Compound	System	Functional	Remark	Result
the reaction Si2H6* → SiH3SiH2* + H* on Si-terminated tetragonal MoSi2(112) precovered with 4.0 N(CH3)2 per nm²	1.24 nm² cell	harmonic transition-state theory on rev-vdW-DF2	this method missed its lab check on clean surfaces' barriers; the barrier may be too high, as the path starts above the reactants' lowest state; the saddle is mainly another motion than the bond's breaking	decadic logarithm of the forward rate coefficient in s⁻¹ at 200 °C -0.2; decadic logarithm of the forward rate coefficient in s⁻¹ at 300 °C 1.7; decadic logarithm of the forward rate coefficient in s⁻¹ at 400 °C 3.0; base-10 logarithm of the per-site reverse rate constant in s⁻¹ at 300 °C and unit coverages -0.4; log₁₀ of the reaction probability per gas-surface collision at 300 °C, without blocking by the layer -11.0
reaction cyclo[C(C(C)2)CCC(CH3)(O)CHCH]* → cyclo[C(CC)CCC(CH3)(O)CHCH]* + C* on Ru(10-11)	-	harmonic transition-state theory on RPBE//rev-vdW-DF2	-	decadic logarithm of the forward rate coefficient in s⁻¹ at 200 °C 5.9; decadic logarithm of the forward rate coefficient in s⁻¹ at 300 °C 7.3; decadic logarithm of the forward rate coefficient in s⁻¹ at 400 °C 8.2; base-10 logarithm of the per-site reverse rate constant in s⁻¹ at 300 °C and unit coverages 0.1
SiHCl* → SiH* + Cl* on Ni(111)	-	harmonic transition-state theory on r2SCAN+rVV10//rev-vdW-DF2	the same calculation in rev-vdW-DF2 missed its lab check on barriers	decadic logarithm of the forward rate coefficient in s⁻¹ at 200 °C 11.4; decadic logarithm of the forward rate coefficient in s⁻¹ at 300 °C 11.6; decadic logarithm of the forward rate coefficient in s⁻¹ at 400 °C 11.7; base-10 logarithm of the per-site reverse rate constant in s⁻¹ at 300 °C and unit coverages 6.8
reaction Rh(CH3CH(CH2)CH3)F* → Rh(CH3CH(CH2)CH3)* + F* on Al/Rh-terminated RhAl(110)	-	harmonic transition-state theory on optB88-vdW//rev-vdW-DF2	the same calculation in rev-vdW-DF2 missed its lab check on barriers	decadic logarithm of the forward rate coefficient in s⁻¹ at 200 °C 10.2; decadic logarithm of the forward rate coefficient in s⁻¹ at 300 °C 10.7; decadic logarithm of the forward rate coefficient in s⁻¹ at 400 °C 11.0; base-10 logarithm of the per-site reverse rate constant in s⁻¹ at 300 °C and unit coverages 6.8
C2H5* → CH3CH* + H* on Rh(211)	-	harmonic transition-state theory on optB88-vdW//rev-vdW-DF2	the same calculation in rev-vdW-DF2 missed its lab check on barriers	decadic logarithm of the forward rate coefficient in s⁻¹ at 200 °C 10.3; decadic logarithm of the forward rate coefficient in s⁻¹ at 300 °C 10.8; decadic logarithm of the forward rate coefficient in s⁻¹ at 400 °C 11.1; base-10 logarithm of the per-site reverse rate constant in s⁻¹ at 300 °C and unit coverages 8.2
the reaction C2* → 2 C* on Mo(110) precovered with 10.7 O per nm²	1.12 nm² cell	harmonic transition-state theory on r2SCAN+rVV10//rev-vdW-DF2	the same calculation in rev-vdW-DF2 missed its lab check on clean surfaces' barriers; the layer rearranges into a higher form than its reference, and a lower one may exist; the layer has a lower arrangement that the search missed	decadic logarithm of the forward rate coefficient in s⁻¹ at 200 °C 4.7; decadic logarithm of the forward rate coefficient in s⁻¹ at 300 °C 6.2; decadic logarithm of the forward rate coefficient in s⁻¹ at 400 °C 7.2
the reaction CCF* → CF* + C* on Ir(111)	-	harmonic transition-state theory on r2SCAN+rVV10//rev-vdW-DF2	the same calculation in rev-vdW-DF2 missed its lab check on barriers; the saddle has no imaginary mode on a rigid slab; DFT didn't follow the whole path	decadic logarithm of the forward rate coefficient in s⁻¹ at 200 °C 8.1; decadic logarithm of the forward rate coefficient in s⁻¹ at 300 °C 8.9; decadic logarithm of the forward rate coefficient in s⁻¹ at 400 °C 9.5; base-10 logarithm of the per-site reverse rate constant in s⁻¹ at 300 °C and unit coverages -1.2
elementary step Al(CH3)2* + TiF4* → Al(CH3)2F* + TiF3* on the Al-terminated (110) surface of γ-TiAl	-	harmonic transition-state theory on r2SCAN+rVV10//rev-vdW-DF2	the same calculation in rev-vdW-DF2 missed its lab check on barriers; the slab's lower magnetic state isn't used	log10 of the forward reaction rate per site in s⁻¹ at unit coverages and 200 °C 7.1; log10 of the forward reaction rate per site in s⁻¹ at unit coverages and 300 °C 8.0; log10 of the forward reaction rate per site in s⁻¹ at unit coverages and 400 °C 8.6
elementary step CH3NH2* + * → CH2NH2* + H* on RuAl(100) with Al termination	-	harmonic transition-state theory on RPBE//rev-vdW-DF2	the program warned about an electronic state	decadic logarithm of the forward rate coefficient in s⁻¹ at 200 °C -3.3; decadic logarithm of the forward rate coefficient in s⁻¹ at 300 °C -0.6; decadic logarithm of the forward rate coefficient in s⁻¹ at 400 °C 1.3
CF3C(O)2CHC(O)CF(O)O* → CF3C(O)2CHCO* + OCFO* on Cu(111)	-	harmonic transition-state theory on optB88-vdW//rev-vdW-DF2	the same calculation in rev-vdW-DF2 missed its lab check on barriers	decadic logarithm of the forward rate coefficient in s⁻¹ at 200 °C 8.5; decadic logarithm of the forward rate coefficient in s⁻¹ at 300 °C 9.4; decadic logarithm of the forward rate coefficient in s⁻¹ at 400 °C 10.1; base-10 logarithm of the per-site reverse rate constant in s⁻¹ at 300 °C and unit coverages -3.3
reaction W(cyclo[CCHCHCHCHCH])* → W* + cyclo[CCHCHCHCHCH]* on Si-terminated tetragonal WSi2(112)	-	harmonic transition-state theory on rev-vdW-DF2	this method missed its lab check on barriers; only an estimate, as no saddle converged	decadic logarithm of the forward rate coefficient in s⁻¹ at 200 °C -7.2; decadic logarithm of the forward rate coefficient in s⁻¹ at 300 °C -3.5; decadic logarithm of the forward rate coefficient in s⁻¹ at 400 °C -0.9; base-10 logarithm of the per-site reverse rate constant in s⁻¹ at 300 °C and unit coverages 10.3
the reaction CH3NHCH* → CH3NHC* + H* on W(110)	-	harmonic transition-state theory on r2SCAN+rVV10//rev-vdW-DF2	the same calculation in rev-vdW-DF2 missed its lab check on barriers	decadic logarithm of the forward rate coefficient in s⁻¹ at 200 °C 11.2; decadic logarithm of the forward rate coefficient in s⁻¹ at 300 °C 11.6; decadic logarithm of the forward rate coefficient in s⁻¹ at 400 °C 11.8; base-10 logarithm of the per-site reverse rate constant in s⁻¹ at 300 °C and unit coverages 4.3
CH2NH2* -> CHNH2* + H* on δ-Ni2Si(100) with Ni termination, in the b < a < c setting	-	harmonic transition-state theory on RPBE//rev-vdW-DF2	-	decadic logarithm of the forward rate coefficient in s⁻¹ at 200 °C 4.8; decadic logarithm of the forward rate coefficient in s⁻¹ at 300 °C 6.3; decadic logarithm of the forward rate coefficient in s⁻¹ at 400 °C 7.4; base-10 logarithm of the per-site reverse rate constant in s⁻¹ at 300 °C and unit coverages 9.1
loss of one H atom from adsorbed CH3NH2 to the Ni/Si-terminated NiSi(111) surface, leaving CH2NH2* and H*	-	harmonic transition-state theory on RPBE//rev-vdW-DF2	a much lower path may exist	decadic logarithm of the forward rate coefficient in s⁻¹ at 200 °C -2.8; decadic logarithm of the forward rate coefficient in s⁻¹ at 300 °C 0.1; decadic logarithm of the forward rate coefficient in s⁻¹ at 400 °C 2.2; base-10 logarithm of the per-site reverse rate constant in s⁻¹ at 300 °C and unit coverages -0.8; log10 γ at 300 °C, γ = reaction probability per gas-surface collision -9.9
*AlHCl2 → *AlHCl + *Cl on theta-CuAl2(001) (Al-terminated)	-	harmonic transition-state theory on RPBE//rev-vdW-DF2	-	decadic logarithm of the forward rate coefficient in s⁻¹ at 200 °C 10.8; decadic logarithm of the forward rate coefficient in s⁻¹ at 300 °C 11.1; decadic logarithm of the forward rate coefficient in s⁻¹ at 400 °C 11.4; base-10 logarithm of the per-site reverse rate constant in s⁻¹ at 300 °C and unit coverages 10.2; log10 γ at 300 °C, γ = reaction probability per gas-surface collision 0.0
reaction AlH(acac)* → Al(acac)* + H* on Al/Ir-terminated IrAl(110)	acac: acetylacetonate	harmonic transition-state theory on rev-vdW-DF2	this method missed its lab check on barriers; a bond is so stretched that an adsorbate may be little more than its pieces	decadic logarithm of the forward rate coefficient in s⁻¹ at 200 °C 11.9; decadic logarithm of the forward rate coefficient in s⁻¹ at 300 °C 12.1; decadic logarithm of the forward rate coefficient in s⁻¹ at 400 °C 12.3
the reaction Al(iPr-amd)I* → Al(iPr-amd)* + I* on Al/Ni-terminated NiAl(110)	iPr-amd: N,N'-diisopropylacetamidinate	harmonic transition-state theory on rev-vdW-DF2	this method missed its lab check on barriers; a bond is so stretched that an adsorbate may be little more than its pieces	decadic logarithm of the forward rate coefficient in s⁻¹ at 200 °C 10.5; decadic logarithm of the forward rate coefficient in s⁻¹ at 300 °C 10.8; decadic logarithm of the forward rate coefficient in s⁻¹ at 400 °C 11.0
decomposition of CHCCCHC* into CHCC* + CHC* on the Si-terminated (021) facet of TiSi2 in the C49 structure (cell axes a < c < b)	-	harmonic transition-state theory on rev-vdW-DF2	this method missed its lab check on barriers; the surface itself rearranges	decadic logarithm of the forward rate coefficient in s⁻¹ at 200 °C 2.3; decadic logarithm of the forward rate coefficient in s⁻¹ at 300 °C 4.4; decadic logarithm of the forward rate coefficient in s⁻¹ at 400 °C 5.8
elementary step SiCl2F* + * → SiClF* + Cl* on TaSi2(10-12) with Si termination	-	harmonic transition-state theory on optB88-vdW//rev-vdW-DF2	the same calculation in rev-vdW-DF2 missed its lab check on barriers	decadic logarithm of the forward rate coefficient in s⁻¹ at 200 °C 10.7; decadic logarithm of the forward rate coefficient in s⁻¹ at 300 °C 11.0; decadic logarithm of the forward rate coefficient in s⁻¹ at 400 °C 11.3; base-10 logarithm of the per-site reverse rate constant in s⁻¹ at 300 °C and unit coverages 9.8
Mo(NH2)(CO)5* → Mo(CO)5* + NH2* on the Mo/N-terminated β-Mo2N(001) surface	-	harmonic transition-state theory on RPBE//rev-vdW-DF2	-	decadic logarithm of the forward rate coefficient in s⁻¹ at 200 °C 7.6; decadic logarithm of the forward rate coefficient in s⁻¹ at 300 °C 8.7; decadic logarithm of the forward rate coefficient in s⁻¹ at 400 °C 9.5; base-10 logarithm of the per-site reverse rate constant in s⁻¹ at 300 °C and unit coverages -2.0
elementary step CH2N* + * → HCN* + H* on NiSi2(111) with Si termination	-	harmonic transition-state theory on rev-vdW-DF2	this method missed its lab check on barriers; the barrier may be too low, as DFT didn't follow the whole path	decadic logarithm of the forward rate coefficient in s⁻¹ at 200 °C 1.3; decadic logarithm of the forward rate coefficient in s⁻¹ at 300 °C 3.4; decadic logarithm of the forward rate coefficient in s⁻¹ at 400 °C 4.8; base-10 logarithm of the per-site reverse rate constant in s⁻¹ at 300 °C and unit coverages 7.9